DFT results

Calculations on BaCrF6 [R-3m] ((0001) plane strained biaxially by +1%, remaining dimensions unchanged) with MACE-MPA-0 (machine-learned potential) (remark: without LO-TO splitting) yield a highest zone-center phonon of 541 cm-1. With MACE-MPA-0 (machine-learned potential), we obtain for Fe2CoNiPd4P4 [I-42m] (remark: without LO-TO splitting) a highest zone-center phonon of 393 cm-1. With PBEsol, we obtain for La3Sn [I4/mmm] (remark: without LO-TO splitting) a highest zone-center phonon of 113 cm-1. Calculations on Hf3TaPd2 [P4mm] with PBEsol (remark: without LO-TO splitting) yield a highest zone-center phonon of 177 cm-1.